DFT results

crystal & space group & system & theory & result \\
\hline
MnFe2Ni & P3m1 & (11-20) surface, 3.7 Å film & r2SCAN+rVV10 & N(E) within ~0.2 eV of E$_F$ 0.685 states/eV per atom; spin polarisation of the electronic states near the Fermi level -54.74 %; max. atomic spin moment m$_s$ 4.154 μB \\
Au$_5$Ga$_2$Zn$_2$(100) slab & C2/m, monoclinic & 13.8 Å film & DFT (PBEsol) & average distance from each atom to its closest neighbor 2.573 angstrom; film thickness (nucleus to nucleus) 12.07 angstrom; minimum distance between any two atoms 2.512 angstrom \\